Calculated properties

When a Zn atom (bonded to 4 O; 3.86 Å from the defect) at interstitial H (charge -1; as H on metal; nearest metals Zn at 1.6 Å, Ga at 1.7 Å, Ga at 3.1 Å, Zn at 3.2 Å and Zn at 3.4 Å) in Ga-Zn-O in the amorphous phase (Ga:Zn at. ratio 1:5) is calculated with LAK on r2SCAN geometries (remark: such values missed their lab check; a learned potential made the glass; usually not the lowest form at this charge), the C_Q (e²qQ/h) of ⁶⁷Zn is -28.1 MHz.
When a Zn atom (bonded to 4 O and 1 H; to 4 O without the defect; 2.03 Å from the defect) at interstitial H (charge -1; as H on metal; nearest metals Zn at 2.0 Å, In at 2.0 Å, Zn at 2.0 Å, Zn at 2.3 Å and Zn at 3.1 Å) in In-Zn-O in the amorphous phase (In:Zn at. ratio 2:1) is calculated with DFT (r2SCAN) (remark: such values missed their lab check; a learned potential made the glass; it may ionize in a larger cell; usually not the lowest form at this charge), the C_Q (e²qQ/h) of ⁶⁷Zn is 26.5 MHz and the EFG asymmetry parameter η is 0.65.
We ran LAK on r2SCAN geometries on a Zn atom (bonded to 3 O; to 4 O without the defect; 1.69 Å from the defect) at an O vacancy with one H 2.7 Å away (charge -1; as H on metal; the missing O was bonded to 2 In and 1 Zn; the metals nearest to the vacant site are Zn at 1.7 Å, In at 1.7 Å, In at 2.3 Å, Zn at 3.2 Å and In at 3.3 Å) in amorphous InGaZnO4 of low density (5.53 g/cm³) (remark: such values missed their lab check; a learned potential made the glass; metals trap two of the electrons, and in HSE06 such forms are almost never as stable as charge +1; the sign means little, as η is near 1) and found that its C_Q (e²qQ/h) of ⁶⁷Zn is 10.8 MHz.
When a Zn atom (bonded to 5 O; to 4 O without the defect; 2.65 Å from the defect) at interstitial H (charge -1; as a hydroxyl; nearest metals Zn at 2.6 Å, Zn at 2.7 Å, In at 2.7 Å, Ga at 3.0 Å and Zn at 3.2 Å) in a-InGaZnO (In:Ga:Zn = 2:1:2) is calculated with HSE06 on r2SCAN geometries (remark: such values missed their lab check; a learned potential made the glass; it may ionize in a larger cell; metals trap two of the electrons, and in HSE06 such forms are almost never as stable as charge +1; includes a lasting rearrangement of the glass), the C_Q (e²qQ/h) of ⁶⁷Zn is -20.7 MHz.
We ran LAK on r2SCAN geometries on a Zn atom (bonded to 4 O at 1.92 to 2.02 Å) (the higher in coupling of 2 such) in In-Zn-O in the amorphous phase (In:Zn at. ratio 1:5) (defect-free, melt-quenched sample 5) (remark: such values missed their lab check; a learned potential made the glass) and found that its C_Q (e²qQ/h) of ⁶⁷Zn is -14.9 MHz.
We ran LAK on r2SCAN geometries on a Zn atom (bonded to 5 O and 1 H; to 4 O without the defect; 1.80 Å from the defect) at interstitial H (charge -1; as H on metal; nearest metals Zn at 1.6 Å, Zn at 1.8 Å, Ga at 3.1 Å, Ga at 3.2 Å and Zn at 3.3 Å) in Ga-Zn-O in the amorphous phase (Ga:Zn at. ratio 1:1) (remark: such values missed their lab check; a learned potential made the glass; usually not the lowest form at this charge) and found that its C_Q (e²qQ/h) of ⁶⁷Zn is -18.9 MHz.
When a Zn atom (bonded to 4 O at 1.90 to 2.02 Å) in Ga-Zn-O in the amorphous phase (Ga:Zn at. ratio 1:2) (defect-free, melt-quenched sample 5) is calculated with r2SCAN with semicore states (remark: such values missed their lab check; a learned potential made the glass), the C_Q (e²qQ/h) of ⁶⁷Zn is -18.2 MHz.
We ran LAK on r2SCAN geometries on a Zn atom (bonded to 4 O; 3.75 Å from the defect) at an O vacancy holding two H (charge +2; as one H on metal and a hydroxyl; the missing O was bonded to 2 In and 1 Ga; nearest metals Ga at 1.8 Å, In at 2.3 Å, In at 2.4 Å, Zn at 3.4 Å and Zn at 3.7 Å) in a-InGaZnO (In:Ga:Zn = 5:1:6) (remark: such values missed their lab check; a learned potential made the glass) and found that its C_Q (e²qQ/h) of ⁶⁷Zn is 20.5 MHz.
We ran DFT (r2SCAN) on a Zn atom (bonded to 4 O; 2.44 Å from the defect) at an O vacancy holding two H (charge +2; as one H on metal and a hydroxyl; the missing O was bonded to 4 In; nearest metals In at 2.2 Å, In at 2.2 Å, In at 2.5 Å, Zn at 3.0 Å and In at 3.1 Å) in a-InGaZnO (In:Ga:Zn = 2:1:3) (remark: such values missed their lab check; a learned potential made the glass; includes a lasting rearrangement of the glass) and found that its C_Q (e²qQ/h) of ⁶⁷Zn is -21.3 MHz and its EFG asymmetry parameter η is 0.80.
We ran HSE06 on r2SCAN geometries on a Zn atom (bonded to 4 O; 3.92 Å from the defect) at an O vacancy (charge 0; the missing O was bonded to 2 Ga and 1 Zn; nearest metals Zn at 1.5 Å, Ga at 1.6 Å, Ga at 1.8 Å, Ga at 3.1 Å and Ga at 3.3 Å) in Ga-Zn-O in the amorphous phase (Ga:Zn at. ratio 2:1) (remark: such values missed their lab check; a learned potential made the glass) and found that its C_Q (e²qQ/h) of ⁶⁷Zn is 24.4 MHz.
We ran LAK on r2SCAN geometries on a Zn atom (bonded to 5 O at 1.92 to 2.28 Å) in amorphous In-Ga-Zn oxide (In:Ga:Zn = 4:1:1) (defect-free, quenched sample 6) (remark: such values missed their lab check; a learned potential made the glass) and found that its C_Q (e²qQ/h) of ⁶⁷Zn is -24.9 MHz.
We ran HSE06 on r2SCAN geometries on a Zn atom (bonded to 4 O; 3.63 Å from the defect) at an O vacancy holding one H (charge +1; as H on metal; the missing O was bonded to 2 In and 2 Zn; nearest metals Zn at 1.9 Å, In at 2.1 Å, In at 2.2 Å, Zn at 2.7 Å and Zn at 3.4 Å) in In-Zn-O in the amorphous phase (In:Zn at. ratio 1:2) (remark: such values missed their lab check; a learned potential made the glass; includes a lasting rearrangement of the glass) and found that its C_Q (e²qQ/h) of ⁶⁷Zn is 13.2 MHz.